Task: estimate the derived from HSE06, and from the study of self-trapping (r2SCAN, with the carrier's self-interaction removed), with any spin-orbit correction result for K3VO4 (P213, no. 198).
Answer: calculated band gap, with any spin-orbit shift, less the depth of the self-trapped electron's level 3.15 eV

Q: What does DFT (r2SCAN) give for Mn2Co4AlAs (I41/amd, no. 141)?
A: The formation energy is -0.33 eV per atom.

Q: What does DFT (r2SCAN) give for NdPmF6 (P321, no. 150)?
A: The density is 6.61 g/cm³ and the energy above competing phases is 2 meV/atom.

Q: What does BEEF-vdW give for TiCoGa5 (P4/mmm, no. 123)?
A: The volume is 15.7 Å³ per atom.

Q: What does HSE06, as a correction to r2SCAN+rVV10 give for Ba8Bi4Rh3IrO20(0 0 1) (P1, no. 1) (remark: from the mean of two faces 0.6 eV apart)?
A: The ionisation energy by HSE06 at the most stable face is 2.75 eV and the electron affinity by HSE06 is 1.70 eV.

Task: estimate the DFT (r2SCAN) result for ZrTc4Ge2 (P42/mnm).
Answer: shear modulus 65 GPa and Young's modulus 178 GPa

Q: What does band alignment in G0W0 (on r2SCAN's bands) give for Bi2SF4(10-17) (R-3m, no. 166) (remark: about 0.9 eV more on a face of like energy; the crystal distorts in a learned potential)?
A: The ionisation energy by G0W0 is 6.81 eV and the electron affinity by G0W0 at the most stable face is 3.18 eV.

Task: estimate the r2SCAN+U result for Al7VO12 (R3).
Answer: largest atomic moment 1.52 μB, magnetisation 0.00 T and lead of parallel spins over the best other order -2 meV per magnetic atom

Task: estimate the r2SCAN+rVV10 result for Cs2Pt2In(0001) (P-3m1, no. 164).
Answer: work function 2.02 eV

Q: What does DFT-PBEsol give for MgPtZn2 (I4/mmm, no. 139)?
A: The shear modulus is 53 GPa and the Young's modulus is 138 GPa.

Q: What does DFT (r2SCAN) give for a dilute Ni solute in AlB2-type MgB2 (P6/mmm, no. 191)?
A: The heat of solution of Ni on Mg's site is 0.72 eV, the heat of solution of Ni on Mg's site at saturation is 1.33 eV, the change of volume by one atom of Ni on Mg's site is -5.7 Å³ and the binding energy of Ni on Mg's site with a vacancy is 0.04 eV.

Task: estimate the DFT (r2SCAN) result for Th3CN2 (P-3m1, no. 164).
Answer: calculated band gap 0.00 eV

Q: What does DFT (r2SCAN) give for Mg2Ni3Ga (R-3m, no. 166)?
A: The shear modulus is 70 GPa and the Young's modulus is 178 GPa.

Q: What does hybrid DFT (HSE06) give for Tl3Y5O12 (P63mc, no. 186)?
A: The calculated band gap is 2.69 eV.

Q: What does r2SCAN+rVV10 give for Ti3Cd2B4 (P-3m1, no. 164) (face: (0 0 1))?
A: The share of the equilibrium shape on {0001} is 43 %.

Q: What does r2SCANh give for Ag16BiGa7B8O32 (I-4)?
A: The density is 6.86 g/cm³.